Simulation summary

Q: What does r2SCAN give for RhPt$_3$In$_2$ [Pmc2$_1$]?
A: The indium 5p occupation number per atom is 2.1 and the centre of gravity of the occupied In 5p states with respect to the Fermi energy is -4.41 eV.

Q: What does r2SCAN give for Sc$_6$CO$_2$N$_3$ [C2/m]?
A: The scandium 3d occupation number per atom is 1.5, the centre of gravity of the occupied Sc 3d states with respect to the Fermi energy is -3.97 eV, the carbon 2p occupation number per atom is 3.5, the centre of gravity of the occupied C 2p states with respect to the Fermi energy is -2.48 eV, the oxygen 2p occupation number per atom is 5.0 and the centre of gravity of the occupied O 2p states with respect to the Fermi energy is -6.16 eV.

Task: estimate the r2SCAN+U+rVV10 result for HgFeBr4 [P-42c, no. 112].
Answer: mercury 5d occupation number per atom 10, centre of gravity of the occupied Hg 5d states with respect to the top of the valence band -6.23 eV, iron 3d occupation number per atom 6.2, centre of gravity of the occupied Fe 3d states with respect to the top of the valence band -3.91 eV, bromine 4p occupation number per atom 5.5 and centre of gravity of the occupied Br 4p states with respect to the top of the valence band -2.20 eV

Task: estimate the r2SCAN result for RhRuO4 [Cmmm].
Answer: rhodium 4d occupation number per atom 7.1, centre of gravity of the occupied Rh 4d states with respect to the Fermi energy -3.24 eV, ruthenium 4d occupation number per atom 5.9, centre of gravity of the occupied Ru 4d states with respect to the Fermi energy -3.54 eV, oxygen 2p occupation number per atom 4.8 and centre of gravity of the occupied O 2p states with respect to the Fermi energy -4.77 eV

Q: What does r2SCAN give for Ca$_2$ScIrO$_6$ [P2$_1$/c]?
A: The scandium 3d occupation number per atom is 1.3, the centre of gravity of the occupied Sc 3d states with respect to the Fermi energy is -4.13 eV, the iridium 5d occupation number per atom is 6.3, the centre of gravity of the occupied Ir 5d states with respect to the Fermi energy is -4.73 eV, the oxygen 2p occupation number per atom is 5.1 and the centre of gravity of the occupied O 2p states with respect to the Fermi energy is -3.76 eV.

Q: What does r2SCAN give for Sc2MoC3 [Pbam]?
A: The scandium 3d occupation number per atom is 1.8, the centre of gravity of the occupied Sc 3d states with respect to the Fermi energy is -2.98 eV, the molybdenum 4d occupation number per atom is 5.0, the centre of gravity of the occupied Mo 4d states with respect to the Fermi energy is -3.82 eV, the carbon 2p occupation number per atom is 3.3 and the centre of gravity of the occupied C 2p states with respect to the Fermi energy is -4.17 eV.

Task: estimate the r2SCAN+U+rVV10 result for V(SO$_4$)$_2$ [C2/m].
Answer: vanadium 3d occupation number per atom 2.9, centre of gravity of the occupied V 3d states with respect to the top of the valence band -2.55 eV, sulfur 3p occupation number per atom 1.2, centre of gravity of the occupied S 3p states with respect to the top of the valence band -6.07 eV, oxygen 2p occupation number per atom 4.8 and centre of gravity of the occupied O 2p states with respect to the top of the valence band -2.90 eV

Task: estimate the r2SCAN result for YMgAuGa [F$\bar{4}$3m].
Answer: yttrium 4d occupation number per atom 2.5, centre of gravity of the occupied Y 4d states with respect to the Fermi energy -2.72 eV, gold 5d occupation number per atom 9.6, centre of gravity of the occupied Au 5d states with respect to the Fermi energy -5.05 eV, gallium 4s occupation number per atom 1.4 and centre of gravity of the occupied Ga 4s states with respect to the Fermi energy -6.43 eV